| Crystal | Space group | System | Theory | Remark | Result |
|---|---|---|---|---|---|
| rutile MgF2 | P42/mnm | O_F, substitution level 1/16 | PBE+D3(BJ) | doubtful: it includes the strain energy of another functional's geometry | energy of substitution 3.73 eV |
| Ge2CO2 | I-4m2 | atomically thin sheet, 5 monolayers | PBEsol+D3(BJ) | - | conduction-band effective mass 0.28 m₀ |